formula & symmetry & case & theory & remark & result \\
\hline
Zn4N2HF & F222 & - & PET-MAD-S 1.6 (machine-learned potential) & - & mean atomic volume 10.7 Å³/atom \\
Ba2HgSb2 & No. 36 & - & HSE06 & - & mean atomic volume 38.1 Å³/atom \\
Pd3Al & I4/mcm & (101) surface, 4.4 Å film & PBEsol & - & E_surf 1.71 J m⁻² \\
Y3Al & No. 221 & (311) surface, film thickness 8.5 Å & HSE12s & - & density of states within about 0.2 eV of the Fermi energy 1.067 states/eV per atom \\
Y2Rh3Ge & R-3m & Ga substituting for Ge, 1 in 4 & PBEsol & - & ΔE_sub 0.25 eV \\
CuTa2O6 (copper(II) tantalate) & No. 2 & - & WC & - & largest single-site spin moment (m_max) 0.000 μ_B \\
HgZnTe2 & I-42d & (110) surface, 8.9 Å film & HSE06 & - & E_surf 0.19 J m⁻² \\
Zr5FePt2 & No. 55 & (100) surface, film thickness 10.7 Å & HSE06 & doubtful: it includes the strain energy of another functional's geometry & E_surf 1.55 J m⁻² \\